According to LAK on r2SCAN geometries, an O atom (bonded to 1 In and 2 Ga; 3.90 Å from the defect) at an O vacancy (charge +2; the missing O was bonded to 1 In and 1 Ga; nearest metals In at 2.4 Å, Ga at 2.5 Å, In at 3.0 Å, Ga at 3.3 Å and Zn at 3.3 Å) in low-density a-InGaZnO4 (ρ = 4.75 g/cm³) (remark: such values missed their lab check; a learned potential made the glass; includes a lasting rearrangement of the glass) has an oxygen-17 quadrupolar coupling C_Q of 5.03 MHz.